First-principles data

crystal; symmetry; system; functional; result
Mg4LaY; F-43m; -3% biaxial strain in the (110) plane; MS-PBEl; "density of states within about 0.2 eV of the Fermi energy 0.961 states/eV per atom; energy relative to the unstrained structure 12.37 meV atom⁻¹; direction-averaged in-plane stress σ_ip (positive for tension) -2.462 GPa"
Mo3In; P4/mmm; on the lattice of Ta3In; DFT-LDA; "density of states within about 0.2 eV of the Fermi energy 0.680 states/eV per atom; average electron speed at the Fermi level 3.045 10⁵ m/s"
TiTaCr₄; F-43m, No. 216; -1% biaxial strain in the (110) plane; HSE03+SOC; "density of states within about 0.2 eV of the Fermi energy 0.443 states/eV per atom; energy relative to the unstrained structure 2.957 meV atom⁻¹; direction-averaged in-plane stress σ_ip (positive for tension) -3.790 GPa"
AuInSn; F-43m, No. 216; -; WC; "density of states within about 0.2 eV of the Fermi energy 0.352 states/eV per atom; average electron speed at the Fermi level 10.84 10⁵ m/s"
Ru₂CuAl₃; Cmmm, No. 65; at 2.5 GPa; DFT-LDA; density of states within about 0.2 eV of the Fermi energy 0.319 states/eV per atom
LuTiSn; P4/nmm; -; WC; density of states within about 0.2 eV of the Fermi energy 0.911 states/eV per atom
Pb2ZnSnTe4; P4mm; -; DFT (r2SCAN); density of states within about 0.2 eV of the Fermi energy 0.091 states/eV per atom
HfTiSe2Te2; P3m1; -2% biaxial strain in the (0001) plane; DFT (r2SCAN); density of states within about 0.2 eV of the Fermi energy 0.288 states/eV per atom
CoAlGe; P4/nmm, No. 129; +2% biaxial strain in the (110) plane, other dimensions held; DFT-LDA; "density of states within about 0.2 eV of the Fermi energy 0.515 states/eV per atom; spin polarization near E_F 13.69 %; maximum local spin moment 0.435 μB"
CaTiPt2Ga; I-4m2; -; r2SCAN+SOC; density of states within about 0.2 eV of the Fermi energy 0.805 states/eV per atom
AgCu₂I₄; P-42m, No. 111; -; GFN1-xTB (tight binding); "density of states within about 0.2 eV of the Fermi energy 1.194 states/eV per atom; VRH shear modulus G 8.66 GPa; VRH-averaged elastic modulus E 22.88 GPa; second-order elastic constant C11 31.22 GPa; second-order elastic constant C12 19.20 GPa; second-order elastic constant C13 16.89 GPa"
Y₂In₂S; R-3m, No. 166; +1% biaxial strain in the (0001) plane; OFR2; density of states within about 0.2 eV of the Fermi energy 0.625 states/eV per atom